First-principles data

compound	space group	functional	result
triclinic InSe3	No. 1	r²SCAN+rVV10 and r²SCAN	strongest Raman line 207 cm-1; strongest Raman line percent of area 17; strongest Raman line efficiency 15000 ×10⁻⁹ per cm per sr; total Raman efficiency 91000 ×10⁻⁹ per cm per sr; mean electronic permittivity 8.53
orthorhombic ZnP	No. 61	DFT (r2SCAN)	electronic permittivity 13.3; ionic permittivity 5.59; refractive index 3.65; birefringence 0.338; reflectance below the gap 0.325; electronic polarisability 6.59 Å³ per formula unit